First-principles data

With sX-LDA, we obtain for a (001)-oriented film of Sn$_{2}$In (about 7 Å thick, with Pb for the outermost Sn) a calculated band gap of 0.00 eV. Calculations on CrV$_{3}$Se$_{8}$ [R$\bar{3}$m, No. 166] with PBEsol+DMFT yield a calculated band gap of 0.00 eV. With PET-OMat-S (machine-learned potential), we obtain for ZnAuNi$_{2}$ [Pmmn, No. 59] an energy of formation of -0.11 eV per atom. With HSE06, we obtain for the Ba$_{2}$PN$_{3}$(110) surface [Cmcm, No. 63] (5.5 Å film) a calculated band gap of 1.29 eV. Calculations on P substituting for Se in Te2Se [R3m] (1 in 16) with r²SCAN+D3(BJ) yield a lattice constant a of 4.051 Å, a lattice constant c of 19.48 Å, a mean distance from the doped site to its 3 nearest neighbours of 2.644 Å and a change in volume per atom of -1.060 %. Calculations on AgCd2AlSe4 [I-42m] with r²SCAN+D3(BJ)-ATM yield a calculated smallest direct gap of 1.299 eV. With PET-MAD-S 1.6 (machine-learned potential), we obtain for HgRhIr$_{2}$La$_{2}$ [C2/m, No. 12] a shear modulus (Hill average) of 37.82 GPa, a Young's modulus (Hill average) of 103.3 GPa, a highest zone-centre vibration of the computed cell of 215.6 cm⁻¹, an energy of mixing from La2Rh3Hg and La2Ir3Hg in the R-3m structure of 0.035 meV/atom, a Poisson's ratio (Hill average) of 0.365 and a longitudinal speed of sound in a polycrystal of 3.667 km/s. Calculations on W$_{7}$FeB$_{4}$ [C2/m, No. 12] (close pair) with SevenNet-0 (machine-learned potential) yield an interaction energy of the pair (negative for attraction) of 0.142 eV. Calculations on Ba$_{5}$SSe$_{4}$ [Immm, No. 71] with PBEsol yield a bulk modulus of 41 GPa. Calculations on the Hf$_{3}$Si(111) surface [Pm$\bar{3}$m, No. 221] (9.7 Å film) with PBEsol yield a density of states within about 0.2 eV of the Fermi level of 0.972 states/eV per atom. Calculations on the Al$_{2}$PdLa$_{2}$(110) surface [C2/m, No. 12] (8.4 Å film) with r²SCAN+SOC yield a density of states within about 0.2 eV of the Fermi level of 0.749 states/eV per atom. Calculations on Mn substituting for Mo (next to 6 Ge and 4 Si) in WMo2Ge3Si3 [Cm] (1 in 6) with SevenNet-0 (machine-learned potential) yield a substitution energy of 1.08 eV.